CrCoIrPdPtZn3 [P-4m2] / DFT (r2SCAN) / total magnetic moment per atom 0.00 μB per atom
Ti3AlP4 [P-6m2] / r2SCAN+rVV10 / total magnetic moment per atom 0.00 μB per atom